Calculated properties

a-InGaZnO (In:Ga:Zn = 3:2:1), In atom (bonded to 6 O; 3.78 Å from the defect) at interstitial H (charge +1; as a hydroxyl; nearest metals In at 2.5 Å, Zn at 2.5 Å, Zn at 2.8 Å, In at 2.9 Å and In at 3.0 Å); r2SCAN meta-GGA (remark: not checked against measurements; a learned potential made the glass; without the cell's charged background, about 0.2 eV higher per unit of positive charge; with the core hole its sign may differ); In 1s binding energy shift without final-state effects, relative to the In average in the defect-free film 0.30 eV; In 1s binding energy shift in the initial-state approximation, relative to the same atom without the defect 0.01 eV
amorphous In-Ga-Zn oxide (In:Ga:Zn = 10:1:1), In atom (bonded to 6 O; 3.81 Å from the defect) at interstitial H (charge -1; as H on metal; nearest metals In at 1.8 Å, Ga at 2.3 Å, In at 2.9 Å, In at 2.9 Å and In at 3.7 Å); r2SCAN meta-GGA (remark: not checked against measurements; a learned potential made the glass; usually not the lowest form at this charge; without the cell's charged background, about 0.2 eV higher per unit of positive charge; with the core hole its sign may differ); In 1s binding energy shift without final-state effects, relative to the In average in the defect-free film -0.51 eV; In 1s binding energy shift in the initial-state approximation, relative to the same atom without the defect -0.03 eV
a-InGaZnO (In:Ga:Zn = 4:1:1), In atom (bonded to 6 O; 3.33 Å from the defect) at interstitial H (charge -1; as H on metal; nearest metals Ga at 1.6 Å, In at 2.8 Å, In at 3.1 Å, In at 3.3 Å and Ga at 3.3 Å); r2SCAN meta-GGA (remark: not checked against measurements; a learned potential made the glass; usually not the lowest form at this charge; without the cell's charged background, about 0.2 eV higher per unit of positive charge; with the core hole its sign may differ); In 1s binding energy shift without final-state effects, relative to the In average in the defect-free film -0.11 eV; In 1s binding energy shift in the initial-state approximation, relative to the same atom without the defect -0.12 eV
In2O3 in the amorphous phase, In atom (bonded to 6 O; 2.74 Å from the defect) at interstitial H (charge +1; as a hydroxyl; nearest metals In at 2.6 Å, In at 2.7 Å, In at 2.7 Å, In at 2.9 Å and In at 2.9 Å); r2SCAN meta-GGA (remark: not checked against measurements; a learned potential made the glass; without the cell's charged background, about 0.2 eV higher per unit of positive charge; with the core hole its sign may differ); In 1s binding energy shift without final-state effects, relative to the In average in the defect-free film -0.03 eV; In 1s binding energy shift in the initial-state approximation, relative to the same atom without the defect 0.22 eV
amorphous indium-zinc oxide (5:1 In:Zn), In atom (with a share of the trapped electrons; neighbours O at 2.06, 2.11, 2.20 and 2.21 Å; nearest metal Zn at 3.06 Å; 2.06 Å from the defect) at an O vacancy (charge 0; the missing O was bonded to 3 In and 1 Zn; nearest metals In at 2.1 Å, Zn at 2.1 Å, In at 2.1 Å, In at 2.4 Å and In at 3.8 Å); r2SCAN meta-GGA (remark: not checked against measurements; a learned potential made the glass; it may ionize in a larger cell; with the core hole its sign may differ); In 1s binding energy shift without final-state effects, relative to the In average in the defect-free film 0.41 eV; In 1s binding energy shift in the initial-state approximation, relative to the same atom without the defect 0.49 eV
InGaZnO4 in the amorphous phase, In atom (bonded to 6 O; 3.71 Å from the defect) at an O vacancy with one H 2.3 Å away (charge +1; as H on metal; the missing O was bonded to 1 In, 1 Ga and 2 Zn; the metals nearest to the vacant site are Ga at 2.0 Å, Zn at 2.2 Å, Zn at 2.4 Å, In at 3.0 Å and Ga at 3.1 Å); r2SCAN meta-GGA (remark: not checked against measurements; a learned potential made the glass; without the cell's charged background, about 0.2 eV higher per unit of positive charge; with the core hole its sign may differ); In 1s binding energy shift without final-state effects, relative to the In average in the defect-free film -0.33 eV; In 1s binding energy shift in the initial-state approximation, relative to the same atom without the defect -0.03 eV
a-InGaZnO (In:Ga:Zn = 2:1:3), In atom (bonded to 5 O; to 6 O without the defect; 2.20 Å from the defect) at an O vacancy holding one H (charge -1; as H on metal; the missing O was bonded to 2 In, 1 Ga and 1 Zn; nearest metals In at 1.8 Å, In at 2.2 Å, Ga at 2.4 Å, Zn at 2.8 Å and Zn at 3.4 Å); r2SCAN meta-GGA (remark: not checked against measurements; a learned potential made the glass; it may ionize in a larger cell; metals trap two of the electrons, and in HSE06 such forms are almost never as stable as charge +1; includes a lasting rearrangement of the glass; without the cell's charged background, about 0.2 eV higher per unit of positive charge; with the core hole its sign may differ); In 1s binding energy shift without final-state effects, relative to the In average in the defect-free film 0.55 eV; In 1s binding energy shift in the initial-state approximation, relative to the same atom without the defect 0.35 eV
amorphous indium-gallium oxide (2:1 In:Ga), In atom (bonded to 7 O; to 6 O without the defect; 3.53 Å from the defect) at an O vacancy holding one H (charge +1; as H on metal; the missing O was bonded to 1 In and 2 Ga; nearest metals In at 1.6 Å, Ga at 1.9 Å, Ga at 3.2 Å, In at 3.2 Å and Ga at 3.3 Å); r2SCAN meta-GGA (remark: not checked against measurements; a learned potential made the glass; includes a lasting rearrangement of the glass; without the cell's charged background, about 0.2 eV higher per unit of positive charge; with the core hole its sign may differ); In 1s binding energy shift without final-state effects, relative to the In average in the defect-free film -0.15 eV; In 1s binding energy shift in the initial-state approximation, relative to the same atom without the defect -0.05 eV
amorphous In-Ga-Zn oxide (In:Ga:Zn = 1:3:6), In atom (bonded to 5 O; 3.78 Å from the defect) at interstitial H (charge -1; as H on metal; nearest metals Ga at 1.6 Å, Ga at 2.0 Å, Ga at 2.9 Å, In at 3.0 Å and Zn at 3.3 Å); r2SCAN meta-GGA (remark: not checked against measurements; a learned potential made the glass; usually not the lowest form at this charge; without the cell's charged background, about 0.2 eV higher per unit of positive charge; with the core hole its sign may differ); In 1s binding energy shift without final-state effects, relative to the In average in the defect-free film -0.06 eV; In 1s binding energy shift in the initial-state approximation, relative to the same atom without the defect 0.16 eV
amorphous In-Ga-Zn oxide (In:Ga:Zn = 2:3:1), In atom (bonded to 5 O; 3.77 Å from the defect) (the lower in shift of 2 such) at interstitial H (charge -1; as H on metal; nearest metals Ga at 1.6 Å, In at 2.0 Å, Zn at 3.0 Å, Ga at 3.1 Å and In at 3.5 Å); r2SCAN meta-GGA (remark: not checked against measurements; a learned potential made the glass; usually not the lowest form at this charge; includes a lasting rearrangement of the glass; without the cell's charged background, about 0.2 eV higher per unit of positive charge; with the core hole its sign may differ); In 1s binding energy shift without final-state effects, relative to the In average in the defect-free film -0.16 eV; In 1s binding energy shift in the initial-state approximation, relative to the same atom without the defect 0.04 eV
amorphous indium-gallium oxide (1:5 In:Ga), In atom (neighbours O at 2.07, 2.10, 2.16, 2.17, 2.19 and 2.33 Å; nearest metal Ga at 3.11 Å), undefected host, quenched structure no. 4; r2SCAN meta-GGA (remark: not checked against measurements; a learned potential made the glass); In 1s binding energy shift without final-state effects, relative to the In average in the defect-free film -0.31 eV
amorphous In-Zn oxide (In:Zn = 1:2), In atom (bonded to 5 O; to 6 O without the defect; 2.38 Å from the defect) at an O vacancy (charge 0; the missing O was bonded to 3 In and 2 Zn; nearest metals Zn at 1.6 Å, In at 1.9 Å, In at 2.4 Å, Zn at 2.4 Å and In at 2.7 Å); r2SCAN meta-GGA (remark: not checked against measurements; a learned potential made the glass; includes a lasting rearrangement of the glass; with the core hole its sign may differ); In 1s binding energy shift without final-state effects, relative to the In average in the defect-free film 0.15 eV; In 1s binding energy shift in the initial-state approximation, relative to the same atom without the defect 0.24 eV
amorphous indium-zinc oxide (2:1 In:Zn), In atom (bonded to 6 O; 3.53 Å from the defect) at interstitial H (charge -1; as a hydroxyl; nearest metals In at 2.4 Å, In at 2.7 Å, In at 2.7 Å, In at 2.8 Å and Zn at 2.8 Å); r2SCAN meta-GGA (remark: not checked against measurements; a learned potential made the glass; the structure isn't a minimum in HSE06; it may ionize in a larger cell; metals trap two of the electrons, and in HSE06 such forms are almost never as stable as charge +1; without the cell's charged background, about 0.2 eV higher per unit of positive charge; with the core hole its sign may differ); In 1s binding energy shift without final-state effects, relative to the In average in the defect-free film 0.05 eV; In 1s binding energy shift in the initial-state approximation, relative to the same atom without the defect 0.12 eV
amorphous In-Zn oxide (In:Zn = 1:3), In atom (bonded to 5 O; 3.41 Å from the defect) at two interstitial H from a split H2 (charge 0; as one H on metal and a hydroxyl; the metals nearest to either H are Zn at 1.6 Å, Zn at 1.7 Å, Zn at 2.5 Å, Zn at 2.5 Å and In at 2.7 Å); r2SCAN meta-GGA (remark: not checked against measurements; a learned potential made the glass; includes a lasting rearrangement of the glass; with the core hole its sign may differ); In 1s binding energy shift without final-state effects, relative to the In average in the defect-free film 0.05 eV; In 1s binding energy shift in the initial-state approximation, relative to the same atom without the defect -0.13 eV
amorphous indium-gallium oxide (1:1 In:Ga), In atom (bonded to 6 O; 3.84 Å from the defect) at an O vacancy holding one H (charge +1; as H on metal; the missing O was bonded to 3 In and 1 Ga; nearest metals Ga at 1.9 Å, In at 2.3 Å, In at 2.6 Å, In at 2.7 Å and Ga at 3.6 Å); r2SCAN meta-GGA (remark: not checked against measurements; a learned potential made the glass; without the cell's charged background, about 0.2 eV higher per unit of positive charge; with the core hole its sign may differ); In 1s binding energy shift without final-state effects, relative to the In average in the defect-free film -0.10 eV; In 1s binding energy shift in the initial-state approximation, relative to the same atom without the defect 0.08 eV
a-InGaZnO (In:Ga:Zn = 3:1:1), In atom (with a share of the trapped electrons; neighbours O at 2.14, 2.15, 2.16 and 2.25 Å; nearest metal Zn at 2.55 Å; 2.93 Å from the defect) at interstitial H (charge -1; as a hydroxyl; nearest metals Ga at 2.5 Å, In at 2.7 Å, Ga at 2.7 Å, In at 2.9 Å and Ga at 3.1 Å); r2SCAN meta-GGA (remark: not checked against measurements; a learned potential made the glass; it may ionize in a larger cell; metals trap two of the electrons, and in HSE06 such forms are almost never as stable as charge +1; includes a lasting rearrangement of the glass; without the cell's charged background, about 0.2 eV higher per unit of positive charge; with the core hole its sign may differ); In 1s binding energy shift without final-state effects, relative to the In average in the defect-free film 0.10 eV; In 1s binding energy shift in the initial-state approximation, relative to the same atom without the defect 0.31 eV